Simulation summary

## clean (100) surface of TiN, reaction [CH3O3S]* + Ru(tmm)(CO)3 → [CH3O3S]Ru(tmm)(CO)2* + CO (Ru(tmm)(CO)3 = tricarbonyl(trimethylenemethane)ruthenium) at a full inhibitor layer of methanesulfonic acid (bound by MeSO3H → CH3SO3* + ½ H2; 5.6 per nm²), 1.78 nm² cell, gas at 10 Pa
transition-state theory on optB88-vdW//r²SCAN+rVV10 results
remark: not checked against measurements; with estimated vibrations
log10(k$_{rev}$/s⁻¹) at 250 °C: 8.1
E$_{A}$ (Arrhenius) for volatile product desorption at 250 °C: 0.23 eV
log10 of the desorption rate constant of the gaseous product in s⁻¹ at 250 °C: 11.8
log10 γ (γ = reaction probability per collision) at 250 °C: -18.6

## pristine W(110), reaction C3H9Si* → CH3* + C2H6Si* at a full inhibitor layer of chlorotrimethylsilane (bound by SiMe3Cl → SiC3H9* + Cl*; 2.0 per nm²), 1.48 nm² cell
transition-state theory on rev-vdW-DF2//r²SCAN+rVV10 results
remark: r2SCAN+rVV10 missed its lab check on layers' densities and losses; the products may lie far above their lowest places; with estimated vibrations
log10(k$_{rev}$/s⁻¹) at 250 °C: 11.1